- amorphous In-Ga-Zn oxide (In:Ga:Zn = 3:1:2), O atom (bonded to 3 In at 2.06 to 2.14 Å), defect-free, quenched sample 1: r2SCAN with semicore states (remark: such values missed their lab check; a learned potential made the glass) ¹⁷O NMR quadrupolar coupling parameter C_Q 4.88 MHz
- low-density non-crystalline InGaZnO4 (mass density 4.75 g/cm³), O atom (bonded to 1 In, 1 Ga and 1 Zn at 1.83 to 2.10 Å), defect-free, quenched sample 2: r2SCAN with semicore states (remark: such values missed their lab check; a learned potential made the glass) ¹⁷O NMR quadrupolar coupling parameter C_Q 3.22 MHz
- amorphous indium-gallium oxide (1:1 In:Ga), O atom (bonded to 1 In and 2 Ga at 1.82 to 2.19 Å), defect-free, quenched sample 2: LAK on r2SCAN geometries (remark: such values missed their lab check; a learned potential made the glass) ¹⁷O NMR quadrupolar coupling parameter C_Q 4.61 MHz
- amorphous indium gallium zinc oxide with an atomic ratio of In:Ga:Zn = 2:2:1, O atom (bonded to 2 In and 1 Ga at 1.86 to 2.15 Å), defect-free, quenched sample 1: r²SCAN (remark: such values missed their lab check; a learned potential made the glass) ¹⁷O NMR quadrupolar coupling parameter C_Q 2.76 MHz, quadrupolar asymmetry parameter ηQ 0.67
- amorphous indium gallium zinc oxide with an atomic ratio of In:Ga:Zn = 2:1:1, O atom (bonded to 3 In and 1 Ga; 2.88 Å from the defect) at an O vacancy (charge 0; the missing O was bonded to 3 In and 1 Zn; nearest metals In at 1.8 Å, In at 2.0 Å, Zn at 2.1 Å, In at 2.6 Å and Ga at 3.3 Å): r²SCAN (remark: such values missed their lab check; a learned potential made the glass) ¹⁷O NMR quadrupolar coupling parameter C_Q 3.65 MHz, quadrupolar asymmetry parameter ηQ 0.34
- amorphous In-Ga-Zn oxide (In:Ga:Zn = 4:1:1), O atom (bonded to 2 In and 2 Zn; to 2 In and 1 Zn without the defect; 3.65 Å from the defect) at an O vacancy holding one H (charge -1; as H on metal; the missing O was bonded to 4 In; nearest metals Ga at 1.7 Å, In at 1.7 Å, In at 1.8 Å, In at 3.2 Å and Zn at 3.6 Å): LAK on r2SCAN geometries (remark: such values missed their lab check; a learned potential made the glass; it may ionize in a larger cell; metals trap two of the electrons, and in HSE06 such forms are almost never as stable as charge +1) ¹⁷O NMR quadrupolar coupling parameter C_Q 3.98 MHz
- amorphous In-Ga-Zn oxide (In:Ga:Zn = 5:1:6), O atom (bonded to 2 In and 2 Zn; 2.63 Å from the defect) at interstitial H (charge +1; as a hydroxyl; nearest metals Zn at 2.6 Å, Zn at 2.6 Å, In at 2.6 Å, Zn at 2.8 Å and Zn at 2.8 Å): LAK on r2SCAN geometries (remark: such values missed their lab check; a learned potential made the glass; includes a lasting rearrangement of the glass) ¹⁷O NMR quadrupolar coupling parameter C_Q 1.96 MHz
- amorphous indium gallium zinc oxide with an atomic ratio of In:Ga:Zn = 3:1:1, O atom (bonded to 1 In, 1 Ga and 1 Zn at 1.92 to 2.16 Å), defect-free, quenched sample 2: r2SCAN with semicore states (remark: such values missed their lab check; a learned potential made the glass) ¹⁷O NMR quadrupolar coupling parameter C_Q 3.95 MHz